{"formula": "Ge4 Se1 Te3", "sg": "Cm", "xc": "PET-MAD-S 1.6 (machine-learned potential)", "bulk elastic modulus [GPa]": 31}
{"formula": "BaIn3", "sg": "Pm-3m", "xc": "PET-MAD-S 1.6 (machine-learned potential)", "bulk elastic modulus [GPa]": 31}